Calculated properties

At the r2SCAN+rVV10 level, La8Ir3Te4Se [R-3m, #166] shows a formation energy per atom of -1.49 eV/atom.
According to r²SCAN, Yb2MgOsO6 [R-3, #148] has a formation energy per atom of -2.62 eV/atom.
According to r2SCAN+rVV10, CdHfCl6 [P-31c, #163] has a formation energy per atom of -1.90 eV/atom.
According to r²SCAN, BaPtInSn2 [Imm2, #44] has a formation energy per atom of -0.73 eV/atom.
According to r²SCAN, Ta2Nb4C3S3 [C2/c, #15] has a formation energy per atom of -0.91 eV/atom.
At the r2SCAN+rVV10 level, InSCl [P21/c] shows a formation energy per atom of -1.08 eV/atom.
According to r2SCAN+rVV10, SbOBr (antimony oxybromide) [C2/m, #12] has a formation energy per atom of -1.05 eV/atom.
According to r²SCAN, Sc5Pd4Ag [P4/mmm] has a formation energy per atom of -0.78 eV/atom.
According to r²SCAN, Mg2IrCu [Fm-3m, #225] has a formation energy per atom of -0.26 eV/atom.
At the r2SCAN+rVV10 level, RbPdPSe4 [I4/mcm] shows a formation energy per atom of -0.58 eV/atom.
According to r²SCAN, ordered BaAg2Sn0.5Ge1.5 [P-4m2, #115] has a formation energy per atom of -0.31 eV/atom.
According to r²SCAN, Ca3Cu2Zn2Sb4 [P-3m1, #164] has a formation energy per atom of -0.69 eV/atom.